With r2SCAN+rVV10, we obtain for BiSr4LiTe3 [Pmmn] a formation energy from the elements of -1.7 eV atom⁻¹.

Calculations on zinc-blende HgSe [F-43m] with r2SCAN+rVV10 yield a magnetization M of 0.0 μB/atom.

Calculations on a BBO(01-15) slab [R-3] with r²SCAN yield an ionization potential of 5.5 eV.

With HSE06, we obtain for CdHgAs4 [Pc] a computed bandgap of 1.3 eV.

In experiments on SiC (R3m), the formation enthalpy is -65.6 kJ/mol (15R, 298 K). Calculations on 15R-SiC [R3m] with r²SCAN yield a formation energy from the elements of -0.3 eV atom⁻¹.

Calculations on PbVBO5 [P3121] with r2SCAN+rVV10 yield an average volume per atom of 13 A^3/atom.

Calculations on MoV2TiO10 [Pc] with r2SCAN+rVV10 yield a magnetization M of 0.0 μB/atom.

With r²SCAN, we obtain for FeBAs [Cmcm] a bulk modulus K of 40 GPa.